{"formula": "SrCaRu2P2", "sg": "Imma", "xc": "r²SCAN", "Ca–neighbour distance averaged over the 8 closest atoms [angstrom]": 3.136}